Computed values

crystal & space group & case & theory & remark & result & lab value \\
\hline
K$_2$H$_2$FeOF$_5$ & C2/c & Cs at the K position (CsK), substituted fraction x = 1/8 & DFT (r2SCAN) & - & substitution energy E$_{sub}$ 0.14 eV & - \\
BaAgBi & P$\bar{6}$m2 & neutral Kr at an interstitial site ($\mathrm{Kr_{i}}$), 24-atom simulation cell & r2SCAN+SOC & - & DOS near E$_F$ (about ±0.4 eV) 0.207 states/eV per atom & - \\
MnFe$_3$PtPd & Pmm2 & (110) face, d$_{slab}$ = 8.5 Å & DFT (PBEsol) & doubtful & theoretical band gap 0.00 eV & - \\
Zr2PtPdGa2 & Amm2 & - & SG4 & - & DOS near E$_F$ (about ±0.4 eV) 0.605 states/eV per atom & - \\
MgAg$_2$GeTe$_4$ & I$\bar{4}$2m & (100) face, d$_{slab}$ = 9.5 Å & WC & doubtful: it includes the strain energy of another functional's geometry & surface energy σ 0.61 J m-2 & - \\
selenium dioxide & Pmc2$_1$ & Bi at the Se position (BiSe) (site 2 of 2), substituted fraction x = 1/8 & HSE06+D3(BJ) & - & theoretical energy gap between occupied and unoccupied states 2.196 eV; total spin moment m$_s$ of the cell 1 μ_B; largest on-site spin moment 0.683 μ_B & - \\
calcium fluoride & Fm$\bar{3}$m & (311) face, d$_{slab}$ = 8.2 Å & hybrid DFT (HSE06) & - & theoretical minimum direct band gap 7.273 eV & bulk CaF2 (fluorite, Fm-3m): smallest direct gap 11.7 eV (single crystal, Γ15-Γ1 interband transition, above exciton peak, reflection spectra) \\
LaZr$_2$Sn & Cmcm & (001) face, d$_{slab}$ = 4.4 Å & DFT (PBEsol) & - & theoretical band gap 0.00 eV & - \\
Ir2Pt & P-3m1 & (0001) surface, 6.7 Å film & hybrid DFT (HSE06) & - & DOS near E$_F$ (about ±0.2 eV) 1.112 states/eV per atom & - \\
MgPd2Cu & I4/mmm & Pt substituting for Pd (site 1 of 2), 1 in 16 & DFT (r2SCAN) & - & substitution energy E$_{sub}$ -0.22 eV & - \\
Sn2PtSe6 & P-31m & - & vdW-DF2 & doubtful: it includes the strain energy of another functional's geometry & E$_f$ -0.21 eV atom⁻¹ & - \\
Mg$_5$CuO$_6$ & C2/m & Ag at the Cu position (AgCu), substituted fraction x = 1/4 & HISS & doubtful & theoretical largest E$_g$ near the Fermi energy 3.018 eV & - \\
Ru2NiGeSi2 & P4/mmm & (110) surface, 8.4 Å film & DFT (PBEsol) & - & surface energy σ 1.31 J m-2 & - \\
GdTlSe2 & R-3m & (11-20) surface, 6.2 Å film & DFT (r2SCAN) & - & ionization potential (IP) 4.21 eV & - \\
Hf$_3$WC$_4$ & C2/m & - & r2SCAN+SOC & - & DOS near E$_F$ (about ±0.4 eV) 0.203 states/eV per atom & - \\
scheelite-type zirconium silicate & - & Be at the Si position (BeSi), substituted fraction x = 1/4 & DFT (PBEsol) & - & total spin moment m$_s$ of the cell 2 μ_B; largest on-site spin moment 0.285 μ_B & - \\
Fe$_2$Co$_2$Ni & I4mm & - & CHGNet 0.3.0 (machine-learned potential) & doubtful: it relaxed to a cell whose proportions differ from the given one's by over 8% & average volume per atom 11.0 Å^3/atom & - \\
TaSn2S2Se4 & C2/m & - & r2SCAN+D3(BJ) & - & DOS near E$_F$ (about ±0.2 eV) 0.183 states/eV per atom & - \\
Cu4Te2S & P21/m & - & vdW-DF-cx & - & DOS near E$_F$ (about ±0.4 eV) 0.477 states/eV per atom & - \\
Ba$_2$Ti$_5$O$_9$ & P4/mmm & neutral Ti vacancy (VTi) (6-fold site), vs. pure elements, 32 atoms/cell & r2SCAN+D3(BJ)-ATM & - & energy of formation 8.12 eV & - \\
Ba$_2$SnBiO$_6$ & Fm$\bar{3}$m & Fe at the Bi position (FeBi), substituted fraction x = 1/4 & hybrid DFT (HSE06) & doubtful & substitution energy E$_{sub}$ -1.86 eV & - \\
Ir$_3$Rh & Pm$\bar{3}$m & (111) face, d$_{slab}$ = 13.2 Å & DFT (PBEsol) & - & E$_{vac}$ − E$_F$ 5.54 eV & - \\
Ga2SiS & I-42d & Ge substituting for Ga, 1 in 20 & hybrid DFT (HSE06) & - & theoretical largest E$_g$ near the Fermi energy 0.843 eV; theoretical energy gap between occupied and unoccupied states 0.667 eV; total spin moment m$_s$ of the cell 1 μ_B; largest on-site spin moment 0.218 μ_B & - \\
Sr4SbBr5 & C2/m & (100) surface, 9.2 Å film & hybrid DFT (HSE06) & - & theoretical minimum direct band gap 2.333 eV & - \\